First-principles data

* Sc3CuZn (Cmcm, No. 63): r2SCAN mean Bader basin volume (Sc) 14.4 Å³, mean Bader basin volume (Cu) 25.3 Å³, mean Bader basin volume (Zn) 25.8 Å³